Calculated properties

According to DFT (PBEsol), Na₂CrO₄ (R3̄) (+1% equibiaxial strain in (0001), other strain components zero) has a total energy per atom referenced to zero strain of 0.600 meV per atom and an average in-plane stress (tensile positive) of 0.613 GPa.

According to LAK, rutile SnO2 (P42/mnm) (+1.5% shear strain between [110] and [001]) has a total energy per atom referenced to zero strain of 0.867 meV per atom and a τ_shear of 1.522 GPa.

According to N12, Ba₂CuAgSb₂ (P6̄m2) (-1% axial strain in the [112̄0] direction) has a total energy per atom referenced to zero strain of 0.716 meV per atom and a longitudinal stress in uniaxial tension (+) or compression (−) of -0.800 GPa.

At the PBEsol+D3 level, delafossite CuGaO₂ (shear strain of +2.25% between the [11̄00] and [0001] directions) shows a total energy per atom referenced to zero strain of 0.401 meV per atom and a τ_shear of 0.510 GPa.

At the DFT (LDA) level, TiMnCo4 (F-43m) (+3% biaxial strain in the (001) plane) shows a total energy per atom referenced to zero strain of 17.98 meV per atom and an average in-plane stress (tensile positive) of 8.810 GPa.

According to PET-OMat-S (machine-learned potential), NiB₄ (R3̄m) (biaxial ε_∥ = +1.6%, (0001) plane) has a total energy per atom referenced to zero strain of 4.813 meV per atom and an average in-plane stress (tensile positive) of 6.620 GPa.

According to SevenNet-l3i5 (machine-learned potential), LuBiO₂ (R3̄m) (-1.5% axial strain in the [0001] direction) has a total energy per atom referenced to zero strain of 3.052 meV per atom and a longitudinal stress in uniaxial tension (+) or compression (−) of -3.742 GPa.

According to r2SCAN+D3(BJ), Nb₂CSe₂ (R3̄m) (biaxial ε_∥ = +1%, (0001) plane) has a total energy per atom referenced to zero strain of 3.033 meV per atom and an average in-plane stress (tensile positive) of 2.887 GPa.

According to PET-OMat-S (machine-learned potential), Al₄GaNP₄ (Imm2) (-2% axial strain in the [001] direction) has a total energy per atom referenced to zero strain of 1.909 meV per atom and a longitudinal stress in uniaxial tension (+) or compression (−) of -1.619 GPa.

At the SevenNet-l3i5 (machine-learned potential) level, InGa₃N₃Sb (Cm) (biaxial ε_∥ = +2.4%, (001) plane) shows a total energy per atom referenced to zero strain of 3.168 meV per atom and an average in-plane stress (tensile positive) of 1.055 GPa.

At the PET-OMat-S (machine-learned potential) level, B7As3Sb4 (R3) (-1.2% biaxial strain in the (0001) plane) shows a total energy per atom referenced to zero strain of 4.175 meV per atom and an average in-plane stress (tensile positive) of -3.481 GPa.

At the DFT (LDA) level, UCoP2 (P4/nmm) (+3% uniaxial strain along [001], other dimensions held) (remark: doubtful) shows a total energy per atom referenced to zero strain of 6.938 meV per atom and a longitudinal stress in uniaxial tension (+) or compression (−) of 4.268 GPa.

According to MACE-MPA-0+D3(BJ) (machine-learned potential), In3AlAs2Sb2 (P-4m2) (+3.6% uniaxial strain along [100]) has a total energy per atom referenced to zero strain of 6.372 meV per atom and a longitudinal stress in uniaxial tension (+) or compression (−) of 1.908 GPa.

According to DFT (PBEsol), In₆PAs₅ (C222) (biaxial ε_∥ = +2%, (100) plane) has a total energy per atom referenced to zero strain of 4.533 meV per atom and an average in-plane stress (tensile positive) of 1.425 GPa.

According to MACE-MPA-0 (machine-learned potential), LuMn₂Sn₂ (I4/mmm) (-4.5% equibiaxial strain in (100), other strain components zero) (remark: not the ground state; doubtful) has a total energy per atom referenced to zero strain of 47.25 meV per atom and an average in-plane stress (tensile positive) of -9.514 GPa.

According to DFT (PBEsol), K₂NiH₄ (I4/mmm) (shear strain of +0.75% between the [001] and [100] directions) has a total energy per atom referenced to zero strain of 0.021 meV per atom and a τ_shear of 0.060 GPa.

At the HSE06+D3(BJ) level, Pt₃SSe₅ (P31m) (+1% axial strain in the [112̄0] direction) (remark: doubtful: it relaxed to a cell whose proportions differ from the given one's by over 8%) shows a total energy per atom referenced to zero strain of 0.925 meV per atom and a longitudinal stress in uniaxial tension (+) or compression (−) of 1.552 GPa.

According to r2SCAN+D3(BJ), TiZr₃SSe₇ (P3m1) (biaxial ε_∥ = +3.6%, (0001) plane) has a total energy per atom referenced to zero strain of 26.01 meV per atom and an average in-plane stress (tensile positive) of 4.498 GPa.

According to DFT (r2SCAN), AuAgS₄ (P2/c) (biaxial ε_∥ = +3%, (001) plane) has a total energy per atom referenced to zero strain of 7.276 meV per atom and an average in-plane stress (tensile positive) of 1.836 GPa.

According to SevenNet-l3i5 (machine-learned potential), Hf₂InTe₄ (P2/m) (+1% axial strain in the [010] direction) has a total energy per atom referenced to zero strain of 0.393 meV per atom and a longitudinal stress in uniaxial tension (+) or compression (−) of 0.363 GPa.

According to PET-MAD-S 1.6 (machine-learned potential), SrAg₄ (I4/mmm) (biaxial ε_∥ = -0.8%, (100) plane) has a total energy per atom referenced to zero strain of 0.366 meV per atom and an average in-plane stress (tensile positive) of -0.334 GPa.

According to rev-vdW-DF2, GeAs₄STe₆ (P3̄m1) (biaxial ε_∥ = +1%, (0001) plane) has a total energy per atom referenced to zero strain of 1.427 meV per atom and an average in-plane stress (tensile positive) of 0.856 GPa.

At the DFT (PBEsol) level, Ba₂Bi₂O₅ (Ima2) (biaxial ε_∥ = -1.5%, (001) plane) shows a total energy per atom referenced to zero strain of 3.756 meV per atom and an average in-plane stress (tensile positive) of -2.035 GPa.

At the SCAN+rVV10 level, In₂TeSe (Fmmm) (biaxial ε_∥ = -2.25%, (010) plane) shows a total energy per atom referenced to zero strain of 6.323 meV per atom and an average in-plane stress (tensile positive) of -1.548 GPa.

At the DFT (r2SCAN) level, SrMgSn₂Se₄ (Cmmm) (+3% equibiaxial strain in (100), other strain components zero) shows a total energy per atom referenced to zero strain of 16.83 meV per atom and an average in-plane stress (tensile positive) of 3.239 GPa.

According to SevenNet-l3i5 (machine-learned potential), RuNi₄Al₅ (P4/mmm) (+1.5% axial strain in the [001] direction) has a total energy per atom referenced to zero strain of 0.792 meV per atom and a longitudinal stress in uniaxial tension (+) or compression (−) of 1.343 GPa.

According to PET-OMat-S (machine-learned potential), Cu₂SiSe₃ (Cc) (biaxial ε_∥ = +1.5%, (100) plane) has a total energy per atom referenced to zero strain of 3.921 meV per atom and an average in-plane stress (tensile positive) of 1.933 GPa.

According to rev-vdW-DF2, As₂O₃ (R3m) (-1% axial strain in the [11̄00] direction) (remark: doubtful: it relaxed to a cell whose proportions differ from the given one's by over 8%) has a total energy per atom referenced to zero strain of 0.706 meV per atom and a longitudinal stress in uniaxial tension (+) or compression (−) of -1.123 GPa.

At the rev-vdW-DF2 level, Hg₂Zn₃Te₅ (I4̄m2) (biaxial ε_∥ = -3%, (001) plane) shows a total energy per atom referenced to zero strain of 8.984 meV per atom and an average in-plane stress (tensile positive) of -1.565 GPa.

At the PET-OMat-S (machine-learned potential) level, YNi2Ga (P63/mmc) (-1.5% biaxial strain in the (0001) plane) shows a total energy per atom referenced to zero strain of 5.483 meV per atom and an average in-plane stress (tensile positive) of -3.743 GPa.

At the MACE-MPA-0 (machine-learned potential) level, β-WP₂ (shear strain of +6.75% between the [001] and [100] directions) shows a total energy per atom referenced to zero strain of 30.11 meV per atom and a τ_shear of 9.657 GPa.

According to DFT (PBEsol), HgZn4Te5 (R3m) (+2% uniaxial strain along [0001], other dimensions held) has a total energy per atom referenced to zero strain of 2.988 meV per atom and a longitudinal stress in uniaxial tension (+) or compression (−) of 1.715 GPa.